Within HSE06 hybrid DFT, Cl on O's site next to La on Zr's site in monoclinic ZrO2 [P21/c] (charge -1, spin 1/2, on the O site with 3 Zr at a mean 2.09 Å, about C1 symmetry, nucleus: Zr with 6 O at 2.05 to 2.30 Å and 1 Cl at 2.49 Å, with the most spin) (remark: hardly checked against measurements for such a metal; the orbital term is left out, and may be large; the isotropic part lacks core polarization) is found to have an anisotropic component (A∥ − A$_{iso}$)/2 of the ⁹¹Zr hyperfine tensor of 10.2 MHz.
Hf(NH$_3$)Cl$_3$(ads) → HfCl$_3$(ads) + NH$_3$(ads) on mixed-terminated (Hf/N) HfN(100) was studied in RPBE//rev-vdW-DF2, where its E$_{TS}$ − E$_{IS}$, with the adsorbed reactant as initial state equals 0.60 eV.
Within PW6B95-D3(BJ)//ωB97X-D3(BJ), the reactant complex of the gas-phase reaction Al(CH3CH(CH3)O)(CH3)2 + SiF(OSiH3)3 → Al(CH3CH(CH3)O)(CH3)F + Si(CH3)(OSiH3)3 (singlet; second reactant: a molecular model of a fluoride; surface modeled: silica) (remark: not checked against measurements) is found to have a H(298 K) − ΣH(free reactants, 298 K) of -99.8 kJ/mol.
Within DFT (PBEsol), vacancy-compensated antipolar Pbca-Hf$_{0.5}$Zr$_{0.5}$O$_2$ (6.25 cation% Al, 6.25 cation% Gd, 3.12% of O sites vacant) (cell and ions relaxed to zero stress, single Hf$_{14}$Zr$_{14}$Al$_2$Gd$_2$O$_{62}$ SQS cell) (remark: not checked against measurements) is found to have an energy relative to the polar orthorhombic Pca2_1 phase of -15.2 meV per formula unit.
Within r2SCAN meta-GGA, an O atom (bonded to 4 In; 3.70 Å from the defect) at an O vacancy (charge 0; the missing O was bonded to 4 In; nearest metals In at 1.9 Å, In at 2.2 Å, In at 2.3 Å, In at 2.7 Å and In at 3.9 Å) in amorphous In-Ga-Zn oxide (In:Ga:Zn = 4:1:1) (remark: such values missed their lab check; a learned potential made the glass; the sign means little, as η is near 1) is found to have a NQCC C_Q for ¹⁷O of 1.64 MHz and an EFG asymmetry parameter η of 0.94.
Within PBE0-D3(BJ)/SMD//B3LYP-D4, the aqueous oxidation of the Si-Sb bond of SiH2(OH)-SbH2 (a cluster model of antimony-doped silicon) by H2O2 with HCl (3 extra explicit water molecules, etchant 1 M with components pre-complexed, non-lowest alternative, multi-step oxidation) (remark: this method missed its lab check; rough, as a constrained structure stands in for a saddle) is found to have an effective activation Gibbs energy at 25 °C (maximum rise above the lowest preceding minimum, reactants included) of 73.7 kJ/mol.
a 5-atom Nb cluster on α-cristobalite SiO$_2$(101) at 4.9 F nm⁻² (putative global minimum, unreacted with the surface) was studied in r2SCAN+rVV10 (remark: this method missed its lab check; rests on an intact structure that is metastable against reacting with the surface), where its binding energy per atom relative to isolated adatoms (positive = bound) equals 3.42 eV, its energy required to detach a single atom from the cluster onto the bare surface as an isolated adatom equals 4.80 eV, its E$_{form}$ per atom (vs. bulk metal) equals 2.90 eV, its average energy per atom needed to remove all atoms of the cluster from the surface to vacuum as free atoms equals 3.86 eV and its E$_{frag}$ (3 + 2 atoms, fragments adsorbed) equals 4.96 eV.
Within RPBE on r2SCAN geometries, In on Re's site in Re [P63/mmc] (remark: not checked against measurements) is found to have an In defect formation energy (reference: elemental bulk In) of 1.83 eV.
A F–Ti defect pair ($\mathrm{F_{O}}$–$\mathrm{Ti_{Hf}}$) in polar orthorhombic HfO$_2$ [Pca2$_1$, #29] (charge +2, spin 1/2, on the O site with 3 Hf at a mean 2.10 Å, about C1 symmetry, nucleus: Ti with 6 O at 1.88 to 2.10 Å and 1 F at 2.47 Å, part of the defect, 2.1 Å from the atom with the most spin) was studied in HSE06 hybrid DFT (remark: the electron may be partly the host's own), where its spin-up minus spin-down electron count in the atom's Voronoi cell equals -0.040 electrons, its s-orbital spin population in the atom's PAW sphere equals -0.002 electrons, its p-orbital spin population in the atom's PAW sphere equals -0.003 electrons and its d-orbital spin population in the atom's PAW sphere equals -0.038 electrons.
Within r2SCAN meta-GGA, an Y substitutional on Si in Ti$_3$SiC$_2$ [P6$_3$/mmc, #194] is found to have an Y Bader charge of 0.74 e, a local magnetic moment on Y of 0 Bohr magnetons, a relaxation volume of 10.1 Å³, a d$_{min}$(Y-Ti) of 2.80 angstrom, a d$_{min}$(Y-Si) of 3.04 angstrom and a d$_{min}$(Y-C) of 3.64 angstrom.
An ordered monolayer of the thiol C8H18S (R-SH → RS* + H*, R = octyl, H* on a surface anion) on clean rutile GeO$_2$(110) slab was studied in r2SCAN+rVV10 on rev-vdW-DF2 geometries (remark: not checked against measurements; sensitive to the slab's thickness; a small difference, which magnifies errors), where its incremental reaction energy per added molecule (2.80 → 3.74 nm⁻², negative if exothermic) equals -1.4 eV.
the substitution of C$_2$H$_3$N$_3$ for H$_2$O in aqueous [Pt(C$_2$H$_3$N$_3$)(H$_2$O)$_3$]²⁺ to form [Pt(C$_2$H$_3$N$_3$)$_2$(H$_2$O)$_2$]²⁺ (ligand, in any protonation state: 1,2,4-triazole) was studied in LC-ωPBE-D3(BJ)/SMD//B3LYP-D4 with no outer waters (remark: the same calculation in ωB97M-V/SMD missed its lab check; the method's mean absolute error on like measurements is 10.4 log units), where its base-10 logarithm of the binding constant K at 25 °C equals 13.1.
(CH$_3$)$_3$CNH$_2$* + O* → (CH$_3$)$_3$CNH* + OH* on Mo(110) (10.7 O/nm² precoverage) (surface cell area 1.12 nm²) was studied in RPBE//rev-vdW-DF2 (remark: the layer has a lower arrangement that the search missed; the layer rearranges into a higher form than its reference, and a lower one may exist), where its E$_{TS}$ − E$_{IS}$, with the reactants adsorbed separately as the initial state equals 1.40 eV and its change in transition-state energy from the clean surface, with both energies relative to the gas equals 0.99 eV.
An O atom (neighbours Ga at 1.86 Å (which has 5 O), In at 2.13 Å (5 O), In at 2.17 Å (6 O)) in a-InGaZnO (In:Ga:Zn = 2:1:2) (pristine structure from quench run 5, 1 eV line broadening, absolute energy scale set by the measured peak of ZnO) was studied in LAK with a full core hole on r2SCAN geometries (remark: not checked against measurements; a learned potential made the glass), where its O K-edge XANES peak height (absolute cross section, peak 1 of 2) equals 0.92 Mb and its σ$_{peak}$ (O K-edge, 2nd of 2 peaks) equals 0.69 Mb.
the reaction AlH(N(CH3)2)2* → AlH(N(CH3)2)* + N(CH3)2* on Al/Ru-terminated RuAl(110) was studied in rev-vdW-DF2 (remark: this method puts whole depositions too far uphill), where its ΔE$_{rxn}$ (species adsorbed separately) equals 0.34 eV.
An O atom (neighbours Ga at 1.89 Å (which has 4 O), Ga at 1.89 Å (4 O), In at 2.27 Å (5 O), Zn at 2.43 Å (5 O)) in amorphous In-Ga-Zn oxide (In:Ga:Zn = 1:4:1) (defect-free, quenched sample 2, 1 eV broadening, energy scale calibrated to ZnO's measured peak) was studied in LAK with a full core hole on r2SCAN geometries (remark: such values missed their lab check; a learned potential made the glass), where its O K-edge XANES onset energy at σ = 0.25 Mb equals 532.70 eV, its centroid energy of the O K-edge absorption spectrum between 528 and 548 eV equals 538.27 eV and its position of the only O K-edge absorption peak equals 534.7 eV.